Computed values

According to DFT-r2SCAN, Th2BiN2 (#139) has a shear modulus μ of 37.1 GPa and a modulus of elasticity in tension of 95 GPa.
At the phonons alone in r2SCAN, at 300 K level, Pt8Ho2B (#38) shows an electron mean free path λ at room temperature (r2SCAN) of 5.4 nm.